Q: What does hybrid DFT (HSE06) give for Ag2GaBSe4 in I-4, No. 82?
A: The theoretical band gap is 1.94 eV.

Task: estimate the DFT (r2SCAN) result for Ruddlesden-Popper Sr3Fe2O6 in I4/mmm (remark: not the ground state; without LO-TO splitting).
Answer: highest zone-center phonon frequency 618 cm⁻¹